Simulation summary

With GGA-PBE, we obtain for Mg$_2$Ni$_4$Ag$_6$B (space group Fd-3m, No. 227) a total magnetic moment per atom of 0.00 μB/atom.
With vdW-DF2, we obtain for KCuMoN$_2$ (space group P-4m2, No. 115) a N(E) within ~0.2 eV of E$_F$ of 0.658 states/eV per atom.
Calculations on AlN (space group Fm-3m) with LDA yield an E$_{form}$ of -1.59 eV/atom. Experimentally, AlN (wurtzite, P63mc) has a formation enthalpy of -318.4 kJ/mol (300 K).
With MACE-MPA-0 (machine-learned potential), we obtain for Ti$_4$FeIr$_2$Cu (space group R-3m, No. 166) a K$_0$ of 177 GPa.
Calculations on Ba$_2$HfPbO$_6$ (space group P4/mmm, No. 123) with revPBE (remark: doubtful: it includes the strain energy of another functional's geometry) yield an E$_{form}$ of -2.40 eV/atom.
Calculations on AgCrO2 (space group P2/m) with RPBE (remark: doubtful) yield a CBM effective mass of 0.85 mₑ.
Calculations on In2S2Te (space group I4/mmm) with WC yield a computed bandgap energy of 0.00 eV.
With LAK, we obtain for Zr$_2$TiGeO$_8$ (space group Cm, No. 8) (at 15 GPa) a computed lowest direct band-gap energy E$_{dir}$ of 4.226 eV.
With PET-MAD-S 1.6 (machine-learned potential), we obtain for HgHfNSb (space group P3m1, No. 156) (remark: without LO-TO splitting) an ω$_{max}$(Γ) of 694 cm^-1.
With GGA-PBEsol, we obtain for Mg6S4SeTe (space group P3m1) (remark: doubtful) a ⟨ε$_∞$⟩ of 4.599 and an isotropically averaged refractive index n(λ → ∞) of 2.144.
Calculations on Ge3N4 (space group P31c) (+3.6% uniaxial strain along [0001], other dimensions held) with GGA-PBEsol yield a CBM effective mass of 0.23 mₑ.
Calculations on HgAsSe2 (space group R-3m) with PET-OMat-S (machine-learned potential) yield a modulus of rigidity (Hill average) of 11.88 GPa, an E$_{VRH}$ of 33.14 GPa, an elastic stiffness c11 of 82.81 GPa, an elastic stiffness c12 of 38.57 GPa, an elastic stiffness c13 of 39.52 GPa and an elastic stiffness c33 of 72.50 GPa.